First-principles data

* unsaturated bond on a C atom bonded to three Si atoms, close to the interface of SiO2 on the polar faces of 4H-SiC, model 2, 0.8 Å into the 4H-SiC from interface 2, the C face, (000-1), of 4H-SiC against SiO2, total charge 0, reaction: C• + H2 → C-H + H: LC-ωPBE + transition-state theory with a kT/h prefactor (remark: one path at one site in one model; the same calculation in HSE06 missed its lab check) log10 of the zero-point-corrected forward rate per second (at 125 °C) 7.8, log10 of the zero-point-corrected forward rate per second (at 400 °C) 10.1, log10 of the zero-point-corrected reverse rate per second (at 125 °C) 6.1, log10 of the zero-point-corrected reverse rate per second (at 400 °C) 9.1